- Na1 O5 Pb1 V1 [C2/c]: r2SCAN+U V/N 14 Å³/atom